Computed values

1. clean ruthenium (0001) surface, reaction MoO2Cl2 → MoO2Cl* + Cl* at a full inhibitor layer of ethanol (bound by EtOH → C2H5O* + ½ H2; 5.7 per nm²), in-plane cell area 1.57 nm²: r2SCAN+rVV10 (remark: not checked against measurements; the inhibitors move aside, over an unknown barrier) ΔE, separated reactants → adsorbed products -2.28 eV
2. elementary step Rh(CH₃)(CO)₂* + H* → Rh(CO)₂* + CH₄* on Rh(111): r2SCAN+rVV10//rev-vdW-DF2 (remark: this method puts whole depositions too far uphill; the slab's lower magnetic state isn't used) reaction energy at infinite separation of the adsorbed species 0.03 eV